Simulation summary

Ni23B6 in Fm-3m, #225; rev-vdW-DF2; minimum B-B distance: 3.322 Å; nearest B–Ni separation: 2.068 Å; minimum Ni-Ni distance: 2.364 Å